Formula  Space group  System  Method  Remark  Result
monoclinic B4O8Th  C2/c, No. 15  -  hybrid DFT (HSE06)  -  largest principal value of the lattice thermal conductivity tensor at 300 K (HSE06, phonon BTE) 12.31 W m⁻¹ K⁻¹; HSE06 gain in phonon thermal conductivity at 300 K on removing isotope scattering 1.25 %
tetragonal CoGaMn  P4/mmm, No. 123  -  DFT (r2SCAN)  -  modulus of rigidity (G) 73 GPa; Young's modulus E 182 GPa
TbCrTeO6  P-31c  gap: HSE06, wavelength: 193, thickness: 500  r2SCAN+U  4f levels left out  computed Kane parameter E_p for the transition across the lowest direct bandgap 0.01 eV
RbScTe2  R-3m  (10-14) surface  DFT (r2SCAN)  -  ionization energy 4.4 eV